Calculated properties

With r2SCAN meta-GGA, we obtain for 6H-ZnSe [P6_3mc, No. 186] a root-mean-square displacement of Zn along one axis at 0 K of 0.048 angstrom and a root-mean-square displacement of Se along one axis at 0 K of 0.042 angstrom.